Calculated properties

## amorphous InGaZnO4 with 6.9 OH per nm², reaction OH* + N2H4 → NHNH2* + H2O (surface group's replacement), 1.16 nm² cell
r2SCAN+rVV10 results
remark: not checked against measurements; one patch of a glass that a learned potential made
ΔE_ads of the pre-reaction complex (negative when bound): -1.45 eV
reaction energy with reactants and products at infinite separation: -0.21 eV
reaction energy ΔE from non-interacting reactants to adsorbed products, desorption not included: -1.21 eV
E_des of the gas-phase product: 1.00 eV

## Mg in place of one Ru atom 4.6 Å below the Ru(10-10) surface
BEEF-vdW on rescaled rev-vdW-DF2 geometries results
remark: the same calculation in rev-vdW-DF2 missed its lab check on pure metals
Mg_Ru defect formation energy with chemical potentials from solid Mg and solid Ru: 0.57 eV

## bond-switching model of amorphous SiO2 at normal density, reaction Si-O + NH3 → Si-NH2 + H-O of one molecule with one Si-O bond, mean from a sample of 3 typical bonds
rev-vdW-DF2 on r2SCAN+rVV10 geometries results
remark: the same calculation in r2SCAN+rVV10 missed its lab check on reaction energies; the glass is a bond-switching model; at some sites the attacked bond doesn't fully break
ΔEr with respect to the isolated gas molecule and the empty glass host (exothermic if < 0): 1.19 eV

## freestanding (110)-oriented monoclinic HfO2 (P21/c) thin film with a thickness of 5 cation layers, clean slab
HSE06 on r2SCAN+rVV10 geometries results
remark: not checked against measurements; the k-mesh can miss a band edge
electron affinity χ referenced to the bulk CBM on the side with the higher vacuum level: 1.26 eV
depth of the bulk conduction band minimum below vacuum on the lower-vacuum-level side: 1.22 eV

## S substituting for Al at the Σ5 (310)[001] symmetric tilt grain boundary in RuAl with the CsCl structure, ground-state solute position, one solute per 0.84 nm² of boundary
r²SCAN results
nearest Ru neighbor distance of the S solute: 2.30 Å
nearest Al neighbor distance of the S solute: 2.57 Å
Bader partial charge of the S impurity atom: -0.88 e
atomic volume of the S solute (Voronoi): 13.9 Å3

## H-terminated Si(100)-(2×1) (initially one H per dimer atom) with 6.8 H atoms per nm² replaced by F, recoil ejection of F from the surface, outermost F coordinated to 1 Si of the surface, kicked straight out along the normal, lateral cell area 1.18 nm², 0 K
HSE06 on r2SCAN geometries results
remark: the same calculation in r2SCAN missed its lab check on differences between elements' cohesive energies
neutral F removal energy at frozen geometry: 5.61 eV

## (Zn, Ti)-codoped w-AlN with Zn on 8.33% and Ti on 8.33% of cation sites, (0001) film, 0% biaxial strain, one Al40Zn4Ti4N48 SQS
r²SCAN results
remark: not checked against measurements
stiffened longitudinal acoustic velocity along c: 10.02 km/s

## O diffusion along the Σ11 (113)[1-10] symmetric tilt grain boundary in fcc Cu
r²SCAN results
remark: this method missed its lab check
solute segregation energy from the preferred site in bulk copper (negative for binding): -0.69 eV

## bare Mo(110) slab, inhibitor layer of 1,2,4-triazole (bound by triazole → C2H3N3*), in-plane cell area 1.54 nm², areal density of 0.7 molecules/nm²
r2SCAN+rVV10 results
mean C–Mo bond distance between adsorbate and surface: 2.48 Å
mean N–Mo bond distance between adsorbate and surface: 2.13 Å
Bader charge of the largest adsorbed moiety of a molecule, averaged over the molecules: -1.94 e
difference in cell dipole moment, inhibited minus uninhibited surface (positive if its positive end points outward): 0.30 e Å

## the gas-phase reaction NbCl4(SMe) → NbCl4 + SMe
a collision-limit estimate on PBE0-D3(BJ) results
remark: not checked against measurements
upper-limit estimate of log10(k∞ / s⁻¹) at T = 200 °C: -3.1
upper-limit estimate of log10(k∞ / s⁻¹) at T = 300 °C: 0.7
upper-limit estimate of log10(k∞ / s⁻¹) at T = 400 °C: 3.3

## zb-AlN:Mg,Si with Mg on 12.5% and Si on 12.5% of cation sites, zero stress, one Al36Mg6Si6N48 special quasirandom structure (SQS)
HSE06 on r2SCAN+rVV10 geometries results
remark: this method missed its lab check
calculated energy gap (counting any defect levels): 3.7 eV